DFT results

Sn substituted for W at the (211) twin boundary of C11b-type WSi₂ (lowest-energy site, one solute atom per 0.85 nm²) was studied in r²SCAN, where its minimum Sn-Si distance from the solute equals 2.64 Å, its minimum Sn-W distance from the solute equals 2.91 Å, its net Bader charge of the Sn solute equals 0.42 e and its atomic volume of the Sn solute (Voronoi) equals 17.2 Å³.